crystal	symmetry	theory	remark	energy relative to the composition-weighted average of TiNiCd and TiNiSi in their P-62m forms [meV atom⁻¹]
CdNi3Si2Ti3	Amm2, no. 38	MACE-MPA-0 (machine-learned potential)	doubtful: the cell and its end members may not have kept one structure	10.66